First-principles data

According to r²SCAN on r²SCAN+rVV10 geometries, intact adsorbed AlEt3 on (-111)-oriented monoclinic ZrO2 after surface hydroxylation (4.5 × 10¹⁴ OH/cm² in bridging sites) (θ = 0.75 nm⁻²) (remark: a bond of the surface opens) has an adsorption-induced vacuum level shift ΔE_vac (relative to the surface without adsorbate) of 0.47 eV.
At the rev-vdW-DF2 level, substitutional Ru on the Ta site 0.9 Å below the N-terminated ε-TaN(10-11) surface shows a perpendicular height of ruthenium measured from the outermost atoms of the clean surface of -1.12 Å, an off-center displacement of Ru of 0.32 Å, a d_min(Ru–N) of 2.02 Å, a d_min(Ru–Ta) of 2.54 Å, a Bader charge on Ru of 0.21 e and a largest host-lattice atomic displacement u_max of 0.10 Å.